{"formula": "TlYbS2", "sg": "P63/mmc", "case": "on the lattice of CsYbS2", "xc": "HSE06", "remark": "doubtful: two programs disagree under PBEsol; 4f levels left out", "calculated bandgap energy [eV]": 1.75}
{"formula": "C6H3Cl3", "sg": "C2/c, No. 15", "xc": "LDA (VWN)", "calculated bandgap energy [eV]": 3.63}